PET-OMAD-S (machine-learned potential) run on CaAuAs (space group P63mc) finished: minimum optical phonon frequency ω_min at the Γ point (imaginary modes negative) = 29.39 1/cm
MS1 run on SrNi2Si2 (space group I4/mmm), neutral Sr vacancy, 25-atom cell finished: density of states within about 0.4 eV of the Fermi energy = 0.565 states/eV per atom
r2SCAN+D3(BJ)-ATM run on tetragonal MgV2O4 (space group I41/amd, No. 141), Na replacing Mg, on 1 of 4 sublattice sites (remark: not the ground state) finished: density of states within about 0.4 eV of the Fermi energy = 0.449 states/eV per atom, spin polarization ratio near the Fermi energy = 99.62 %, cell spin magnetic moment = 15 μB, largest on-site spin moment = 1.534 μB
BEEF-vdW run on monoclinic UAg2Tl2Se4(010) surface (space group C2/m, No. 12), d_slab = 6.3 Å finished: largest on-site spin moment = 1.194 μB
HSE06 hybrid DFT run on tetragonal NiCu2In (space group P4/mmm, No. 123), neutral Cu-on-Ni antisite, 32-atom cell, μ_i = μ_i(pure element) (remark: doubtful: it includes the strain energy of another functional's geometry) finished: formation energy E_f = 0.20 eV
r2SCAN meta-GGA run on tetragonal ScZrGe (space group P4/nmm, No. 129) finished: formation enthalpy = -0.77 eV/atom
HSE06 hybrid DFT run on cubic BeHg3Te4 (space group P-43m, No. 215) finished: calculated largest eigenvalue gap in the neighborhood of the Fermi level = 0.844 eV, calculated energy gap between occupied and unoccupied states = 0.844 eV
MACE-MPA-0 (machine-learned potential) run on hexagonal Mg3Y3Au2Ga (space group P-62m, No. 189) finished: minimum optical phonon frequency ω_min at the Γ point (imaginary modes negative) = 61.38 1/cm
PBEsol+DMFT run on orthorhombic CaNbIr2Zn (space group F222, No. 22) finished: largest persistent d-electron local moment in the paramagnet = 0.096 μB, largest instantaneous d-shell moment m_inst = 1.735 μB, quasiparticle mass enhancement factor m*/m_b = 1.049
SCAN run on wolframite-type GaTaO4 (space group P2/c, No. 13), Rh replacing Ga, on 1 of 4 sublattice sites (remark: doubtful: it includes the strain energy of another functional's geometry) finished: energy of substitution = 2.79 eV
r2SCAN meta-GGA run on tetragonal ordered GaP0.2As0.4Sb0.4 (space group I-4m2, No. 119) finished: harmonic mean of the directional hole effective masses = 0.094 mₑ
rev-vdW-DF2 run on orthorhombic Ca3Ag2Zn(100) surface (space group Cmmm, No. 65), d_slab = 7.7 Å (remark: doubtful: it includes the strain energy of another functional's geometry) finished: surface energy per unit area = 0.76 J/m²
HSE06 hybrid DFT run on hcp Sn(11-20) surface, d_slab = 8.4 Å (remark: doubtful) finished: density of states within about 0.2 eV of the Fermi energy = 0.407 states/eV per atom
r2SCAN+rVV10 run on tetragonal Ba3SiO5 (space group I4/mcm, No. 140), Nb replacing Si, on 1 of 4 sublattice sites finished: energy of substitution = 3.69 eV
r2SCAN meta-GGA run on rhombohedral Ag3CuO2 (space group R-3m, No. 166) (remark: doubtful: two programs disagree under PBEsol) finished: c = 7.100 Å
PBEsol+DMFT run on Ir6NiGa5, (001) film, about 13 Å thick ({110} on the underlying cubic axes), with Al for the outermost Ga finished: largest persistent d-electron local moment in the paramagnet = 0.338 μB, largest instantaneous d-shell moment m_inst = 1.080 μB, quasiparticle mass enhancement factor m*/m_b = 1.255
LMBJ run on orthorhombic Be3HgTe2S2 (space group Cmm2, No. 35) finished: electron band mass = 0.21 mₑ
HSE06 hybrid DFT run on monoclinic CsCaMnCl6 (space group C2, No. 5) finished: formation enthalpy = -1.89 eV/atom
HSE06 hybrid DFT run on CaPt2GaSn (space group P4/nmm), (101) surface, 7.9 Å film finished: calculated band gap E_g = 0.00 eV
PBEsol+DMFT run on tetragonal ordered TiCoNiGa0.5Al0.5 (space group P-4m2, No. 115), neutral Co-on-Ti antisite (site 2 of 2), simulation box of 32 atoms finished: largest persistent d-electron local moment in the paramagnet = 1.349 μB, largest instantaneous d-shell moment m_inst = 1.780 μB
r2SCAN meta-GGA run on tetragonal NbMo2(001) surface (space group I4/mmm, No. 139), d_slab = 4.8 Å finished: mean nearest-neighbour distance = 2.679 Å, vertical distance between the film's topmost and bottommost nuclei = 2.886 Å, closest atom–atom distance = 2.679 Å
PET-OMat-S (machine-learned potential) run on Ca2Ir4CuGe3 (space group C222), Al substituting for Ge (4-fold site), 1 in 9 finished: energy of substitution = -0.36 eV
AM05 run on tetragonal Pd2AuZn3 (space group P4/mmm, No. 123), Ag replacing Pd, 25% Ag-doped finished: density of states within about 0.4 eV of the Fermi energy = 0.311 states/eV per atom
HSE06 hybrid DFT run on SrCaNiZn (space group R3m), (11-20) surface, 6.3 Å film finished: workfunction = 2.99 eV
r2SCAN meta-GGA run on Ti5Se4 (space group I4/m), Zr substituting for Ti (7-fold site), 1 in 15 finished: density of states within about 0.4 eV of the Fermi energy = 0.741 states/eV per atom
HSE06 hybrid DFT run on ScInGaN3 (space group C2/m), Sn substituting for Ga (site 1 of 2), 1 in 4 (remark: doubtful: it includes the strain energy of another functional's geometry) finished: energy of substitution = 2.31 eV
r2SCAN meta-GGA run on pyrite-type PdN2 (space group Pa-3), F substituting for N, 1 in 32 finished: calculated energy gap between occupied and unoccupied states = 0.000 eV
SOGGA run on trigonal Mg3Cu2Zn2P4 (space group P-3m1, No. 164), S replacing P (3-fold site), on 1 of 12 sublattice sites finished: density of states within about 0.4 eV of the Fermi energy = 0.152 states/eV per atom
DFT (PBEsol) run on trigonal Ru2RhCo5 (space group P3m1, No. 156), Ni replacing Co (next to 12 Co), 5% Ni-doped (remark: doubtful) finished: density of states within about 0.4 eV of the Fermi energy = 1.104 states/eV per atom, spin polarization ratio near the Fermi energy = -13.12 %, cell spin magnetic moment = 22.03 μB, largest on-site spin moment = 1.797 μB
SevenNet-l3i5 (machine-learned potential) run on rhombohedral ordered PbS0.125Se0.375Te0.5 (space group R-3m, No. 166), Sb replacing Se, on 1 of 6 sublattice sites finished: energy of substitution = 1.30 eV
HSE06 hybrid DFT run on tetragonal TaTi4C5 (space group I4/m, No. 87) finished: calculated band gap E_g = 0.00 eV
DFT (PBEsol) run on Ir3Cu2 (space group R-3m), (10-11) surface, 6.9 Å film finished: surface energy per unit area = 2.74 J/m²